crystal & space group & theory & density [g/cm³] & mean distance to the nearest neighbour [Å] & lattice constant a [Å] & lattice constant b [Å] & lattice constant c [Å] & β of the conventional cell [°] \\
\hline
Mg-Rh-Cu-Hg compound Mg$_{15}$Rh$_3$Cu$_2$Hg & C2/m & GGA-PBEsol & 4.138 & 2.736 & 14.45 & 6.421 & 9.140 & 108.7 \\